DFT results

Compound & Symmetry & Case & Functional & Remark & Result \\
\hline
CuZnSe2 & R3m & (11-20) surface, 5.8 Å film & DFT (r2SCAN) & - & D(E) averaged from about 0.2 eV below to about 0.2 eV above E$_{F}$ 0.853 states/eV per atom \\
Ni3Sn2Bi2 & C2/m & - & DFT (PBEsol) & - & D(E) averaged from about 0.2 eV below to about 0.2 eV above E$_{F}$ 0.456 states/eV per atom \\
ordered In$_{0.25}$Al$_{0.75}$ & - & (0001) slab, about 8 Å thick, with Cd for the outermost In & DFT (PBEsol) & doubtful & D(E) averaged from about 0.2 eV below to about 0.2 eV above E$_{F}$ 0.562 states/eV per atom \\
cubic IrInBi & #216 & (110) surface, 4.6 Å film & DFT (r2SCAN) & - & D(E) averaged from about 0.2 eV below to about 0.2 eV above E$_{F}$ 0.592 states/eV per atom \\
B2 CoFe & Pm-3m & (110) surface, 5.9 Å film & DFT (r2SCAN) & - & D(E) averaged from about 0.2 eV below to about 0.2 eV above E$_{F}$ 0.551 states/eV per atom; highest spin magnetic moment among all atomic sites 3.102 μ_B \\
monoclinic NiAgCu$_{4}$ & #8 & - & RPBE & - & D(E) averaged from about 0.2 eV below to about 0.2 eV above E$_{F}$ 0.433 states/eV per atom \\
epsilon-tantalum nitride & #189 & (10$\bar{1}$0) surface, 12.1 Å film & DFT (PBE) & - & D(E) averaged from about 0.2 eV below to about 0.2 eV above E$_{F}$ 0.354 states/eV per atom \\
orthorhombic TiNbSi$_{4}$ & #38 & - & DFT (PBE) & - & D(E) averaged from about 0.2 eV below to about 0.2 eV above E$_{F}$ 0.407 states/eV per atom \\
CoCu2 & - & (0001) film, about 13 Å thick ({111} on the underlying cubic axes), with Mg for the outermost Cu & DFT (PBE) & - & D(E) averaged from about 0.2 eV below to about 0.2 eV above E$_{F}$ 0.713 states/eV per atom; electron spin polarization in an energy window around E$_{F}$ -44.58 %; highest spin magnetic moment among all atomic sites 1.634 μ_B \\
rock-salt hafnium carbide & - & (110) surface, 8.2 Å film & DFT (PBE) & - & D(E) averaged from about 0.2 eV below to about 0.2 eV above E$_{F}$ 0.413 states/eV per atom \\
Ag2NiSn & P4/nmm & (100) surface, 8.3 Å film & DFT (r2SCAN) & doubtful & D(E) averaged from about 0.2 eV below to about 0.2 eV above E$_{F}$ 0.348 states/eV per atom \\
tetragonal SrNi$_{2}$Ge$_{2}$ & #139 & (100) surface, 4.1 Å film & DFT (PBEsol) & - & D(E) averaged from about 0.2 eV below to about 0.2 eV above E$_{F}$ 0.639 states/eV per atom \\
orthorhombic TiIrO$_{4}$ & #65 & (100) surface, 9.6 Å film & DFT-LDA & - & D(E) averaged from about 0.2 eV below to about 0.2 eV above E$_{F}$ 0.601 states/eV per atom \\
trigonal ordered In$_{0.5}$Ga$_{0.5}$As$_{0.5}$Sb$_{0.5}$ & #156 & - & DFT (r2SCAN) & - & D(E) averaged from about 0.2 eV below to about 0.2 eV above E$_{F}$ 0.084 states/eV per atom \\
orthorhombic SnPbGe$_{2}$ & #31 & - & r2SCAN+D3(BJ) & doubtful & D(E) averaged from about 0.2 eV below to about 0.2 eV above E$_{F}$ 0.068 states/eV per atom \\
orthorhombic TaNb$_{2}$N$_{3}$ & #38 & (010) surface, 7.4 Å film & DFT (PBE) & - & D(E) averaged from about 0.2 eV below to about 0.2 eV above E$_{F}$ 0.553 states/eV per atom \\
orthorhombic ordered W$_{0.25}$Mo$_{0.75}$C & #44 & (100) surface, 7.2 Å film & rev-vdW-DF2 & doubtful & D(E) averaged from about 0.2 eV below to about 0.2 eV above E$_{F}$ 0.412 states/eV per atom \\
trigonal Al$_{2}$PbGeI$_{2}$ & #156 & - & PBE+D3(BJ) & - & D(E) averaged from about 0.2 eV below to about 0.2 eV above E$_{F}$ 0.290 states/eV per atom \\
monoclinic Si$_{2}$CGe & #8 & - & DFT-LDA & - & D(E) averaged from about 0.2 eV below to about 0.2 eV above E$_{F}$ 0.118 states/eV per atom \\
CrB-type zirconium monosilicide & - & (001) surface, 9.4 Å film & DFT (PBEsol) & doubtful & D(E) averaged from about 0.2 eV below to about 0.2 eV above E$_{F}$ 0.327 states/eV per atom \\
hcp Sr & P63/mmc & (10-10) surface, 10.8 Å film & DFT (PBEsol) & doubtful & D(E) averaged from about 0.2 eV below to about 0.2 eV above E$_{F}$ 1.508 states/eV per atom \\
tetragonal NiRu & #123 & - & DFT (PBEsol) & - & D(E) averaged from about 0.2 eV below to about 0.2 eV above E$_{F}$ 1.304 states/eV per atom; mean magnitude of the group velocity on the Fermi surface 3.898 10⁵ m/s \\
orthorhombic SrCuO$_{2}$ & - & (001) surface, 6.0 Å film & DFT (PBEsol) & - & D(E) averaged from about 0.2 eV below to about 0.2 eV above E$_{F}$ 0.729 states/eV per atom \\
TiHfCN & P4/mmm & - & DFT (PBE) & - & D(E) averaged from about 0.2 eV below to about 0.2 eV above E$_{F}$ 0.313 states/eV per atom; mean magnitude of the group velocity on the Fermi surface 6.383 10⁵ m/s; arithmetic mean of the Voigt and Reuss shear moduli 189.2 GPa; aggregate Young's modulus Y (VRH) 453.9 GPa; elastic stiffness coefficient c$_{11}$ 475.1 GPa; elastic stiffness coefficient c$_{12}$ 142.4 GPa \\
Al$_{2}$Cu & - & (100) slab, about 9 Å thick & PW91 & - & D(E) averaged from about 0.2 eV below to about 0.2 eV above E$_{F}$ 0.377 states/eV per atom \\
molybdenum & - & (110) slab, about 9 Å thick, with Fe for the outermost Mo & DFT (r2SCAN) & - & D(E) averaged from about 0.2 eV below to about 0.2 eV above E$_{F}$ 0.943 states/eV per atom; electron spin polarization in an energy window around E$_{F}$ -20.73 %; highest spin magnetic moment among all atomic sites 2.979 μ_B \\
rhombohedral RhPt & #166 & (11$\bar{2}$0) surface, 9.5 Å film & DFT (PBEsol) & - & D(E) averaged from about 0.2 eV below to about 0.2 eV above E$_{F}$ 1.790 states/eV per atom \\
CrPtTe2 & P-3m1 & (10-10) surface, 10.9 Å film & DFT (PBE) & doubtful: the cells may differ in a second way, such as a distortion that only some of them made, so their differences needn't come from the stated change & D(E) averaged from about 0.2 eV below to about 0.2 eV above E$_{F}$ 0.451 states/eV per atom; electron spin polarization in an energy window around E$_{F}$ 22.82 %; highest spin magnetic moment among all atomic sites 3.275 μ_B \\
cubic NaPtInPb & #216 & (110) surface, 9.7 Å film & DFT-LDA & - & D(E) averaged from about 0.2 eV below to about 0.2 eV above E$_{F}$ 0.330 states/eV per atom \\
trigonal VMoN$_{2}$ & #164 & (10$\bar{1}$0) surface, 4.8 Å film & DFT (r2SCAN) & - & D(E) averaged from about 0.2 eV below to about 0.2 eV above E$_{F}$ 0.500 states/eV per atom \\
RuWN2 & P3m1 & (11-20) surface, 7.1 Å film & DFT-LDA & - & D(E) averaged from about 0.2 eV below to about 0.2 eV above E$_{F}$ 0.570 states/eV per atom \\
orthorhombic ordered WSi$_{1.5}$Ge$_{0.5}$ & #38 & (010) surface, 4.6 Å film & DFT (r2SCAN) & doubtful & D(E) averaged from about 0.2 eV below to about 0.2 eV above E$_{F}$ 0.643 states/eV per atom \\